formula	space group	case	method	result
Cs2TcI4Cl2	I4/mmm	(101) surface	the study of adsorption in HSE06 (starting from r²SCAN+rVV10's structures)	HSE06 adsorption energy of CO -0.08 eV
SnHPO3	Cc, no. 9	-	r²SCAN	ΔH_f -1.64 eV/atom
Ba2AlGe2	C2/m	(001) surface	RPBE	E_ads(N) from RPBE 0.19 eV
ErNiIr	Imma, no. 74	(211) surface, spin polarisation off	r²SCAN	work function Φ 3.80 eV
Sr3Bi2Te2S4	R-3m, no. 166	-	HSE	calculated band gap 1.45 eV
ZrTi4N6	Cmcm, no. 63	P at an interstitial site	r²SCAN	binding energy E_b of one inserted P atom -2.05 eV; volume occupied by a single inserted P atom 9.8 Å³; total magnetic moment of the cell with one extra P atom relative to the pristine cell 0.00 μ_B
Cu2MgSiSe3S	Pmn21, no. 31	-	r²SCAN	ΔH_f -0.69 eV/atom
Ba2SrIn2O6	I4/mmm	-	r²SCAN	volume 16.6 A^3/atom